DFT results

r²SCAN+rVV10 predicts that monoclinic Rb2LaPuTe4 [P2/m, no. 10] has a nearest neighbours (Pu–Te) of 3.17 Å, a nearest neighbours (La–Te) of 3.23 Å and a nearest neighbours (Rb–Te) of 3.62 Å. r²SCAN gives trigonal BaYPd2P2 [P-3m1, no. 164] a nearest neighbours (Pd–P) of 2.42 Å, a nearest neighbours (Y–P) of 3.04 Å and a nearest neighbours (Ba–Pd) of 3.39 Å. r²SCAN predicts that orthorhombic ScPd3Ga [Cmcm, no. 63] has a nearest neighbours (Pd–Ga) of 2.61 Å and a nearest neighbours (Sc–Pd) of 2.65 Å. r²SCAN gives rhombohedral CaAg2(CO3)2 [R-3, no. 148] a nearest neighbours (C–O) of 1.29 Å, a nearest neighbours (Ca–O) of 2.32 Å and a nearest neighbours (Ag–O) of 2.39 Å. r²SCAN+U+rVV10 gives CuZn2Cl6 [C2/c] a nearest neighbours (Cu–Cl) of 2.25 Å and a nearest neighbours (Zn–Cl) of 2.26 Å. r²SCAN gives tetragonal Y2Ni4Ga3Al [P-4m2, no. 115] a nearest neighbours (Ni–Ga) of 2.36 Å, a nearest neighbours (Ni–Al) of 2.42 Å and a nearest neighbours (Y–Ni) of 3.07 Å. r²SCAN gives orthorhombic Zr2Rh2Al [Immm, no. 71] a nearest neighbours (Rh–Al) of 2.54 Å and a nearest neighbours (Zr–Rh) of 2.72 Å. r²SCAN gives FeRuRh6 [P4/mmm] a nearest neighbours (Fe–Rh) of 2.67 Å, a nearest neighbours (Rh–Rh) of 2.67 Å and a nearest neighbours (Ru–Rh) of 2.67 Å.